r2SCAN gives NiAg2Sn2 (P-6m2) (on the lattice of NiCu2Sn2) a density of states within about 0.2 eV of the Fermi level of 0.226 states/eV per atom. PBEsol gives CuPbAsO4 (P-1) (+1.5% biaxial strain in the (001) plane) a static permittivity of 14.4. r2SCAN predicts that CZSiS (Pc) (+1.5% biaxial strain in the (001) plane, other dimensions held) (remark: without LO-TO splitting) has a top optical phonon of 493 cm-1. PET-MAD-S 1.6 (machine-learned potential) gives Rb2Na2SeTe (P4mm) a lowest optical phonon at the zone centre (negative if imaginary) of 55.57 cm⁻¹.